First-principles data

HSE run on AgSbS in No. 12 finished: calculated electronic band gap = 0.3 eV
HSE run on CrGeF6 in No. 2, on the lattice of CuGeF6 finished: calculated electronic band gap = 3.0 eV
HSE12s run on Re3SnGe2 in No. 191 finished: calculated electronic band gap = 0.0 eV
GGA-PBEsol run on cubic HfO2 in No. 225 finished: calculated electronic band gap = 3.7 eV; vs measured: HfO2 (monoclinic, P21/c): band gap = 5.8 eV
r²SCAN run on Ta3Nb3As3Sb2P in No. 5, at 4 GPa finished: calculated electronic band gap = 0.0 eV
HSE06+D3(BJ) run on SrBi2O4 in No. 12, +1.5% biaxial strain in the (100) plane, other dimensions held finished: calculated electronic band gap = 3.8 eV
r²SCAN run on B4PAsSb2 in No. 38, +1.5% biaxial strain in the (010) plane finished: calculated electronic band gap = 0.8 eV
HSE run on Ca3Sc4O9 in No. 148 finished: calculated electronic band gap = 5.3 eV
HISS run on Ti in P6/mmm finished: calculated electronic band gap = 0.0 eV; vs measured: Ti (P63/mmc): band gap = 0 eV (a metal, no gap)
r²SCAN+rVV10 run on MoFeCoPb in No. 216, on the lattice of CrFeCoPb finished: calculated electronic band gap = 0.0 eV
HSE run on Mg4HfSiO8 in No. 216 finished: calculated electronic band gap = 6.1 eV
HISS run on SrLaPd6Au4 in No. 71 finished: calculated electronic band gap = 0.0 eV
revTPSS run on LiCaAs in P63/mmc finished: calculated electronic band gap = 1.0 eV
WC run on Ru2AgCu3 in Amm2 finished: calculated electronic band gap = 0.0 eV
HSE run on PdP2 in C2/c, -2.4% uniaxial strain along [001], other dimensions held finished: calculated electronic band gap = 1.1 eV; vs measured: unstrained PdP2 (C2/c): band gap = 0.65 eV
HSE run on GaGePb in No. 166 finished: calculated electronic band gap = 0.0 eV
PBEsol+DMFT run on CaRhSiN in No. 129 finished: calculated electronic band gap = 0.0 eV
B1WC run on Cs2KRbAgAuP2 in No. 1 finished: calculated electronic band gap = 1.7 eV
HSE run on K2HgSiSSe3 in No. 8 finished: calculated electronic band gap = 1.5 eV
HSE run on β-ZrSi, +2.4% uniaxial strain along [010], other dimensions held finished: calculated electronic band gap = 0.0 eV; vs measured: unstrained ZrSi (phase not stated): band gap = 0 eV (metallic, no gap)
HSE run on InGa2B2As5 in No. 160, at 1.5 GPa finished: calculated electronic band gap = 0.3 eV
HSEsol run on Nd2Ru2GeSi in P4mm, at 4 GPa finished: calculated electronic band gap = 0.0 eV
r²SCAN run on CsAlTe2 in No. 15 finished: calculated electronic band gap = 2.4 eV
GGA-PBEsol run on lithium niobite (LiNbO2), +1% uniaxial strain along [11-20] finished: calculated electronic band gap = 1.6 eV
r²SCAN+D3(BJ) run on Sn3SSe3Te2 in No. 156, on the lattice of Pt3SSe3Te2 finished: calculated electronic band gap = 0.0 eV
GW (G0W0@PBEsol) run on tetragonal scheelite BiVO4 in I41/a, -1% biaxial strain in the (001) plane finished: calculated electronic band gap = 3.6 eV
HSE run on Zr2AgZn6 in No. 191 finished: calculated electronic band gap = 0.0 eV
WC run on Sr2CaTe3 in No. 164 finished: calculated electronic band gap = 1.6 eV
HSEsol run on RhPt2Zn in C2/m finished: calculated electronic band gap = 0.0 eV
HSE run on Ba2Sn3O8 in No. 12, +1.5% biaxial strain in the (001) plane, other dimensions held finished: calculated electronic band gap = 3.8 eV
r²SCAN+rVV10 run on Hf2GaBi3 in No. 115 finished: calculated electronic band gap = 0.0 eV
LDA run on In5GaAs6 in No. 115 finished: calculated electronic band gap = 0.0 eV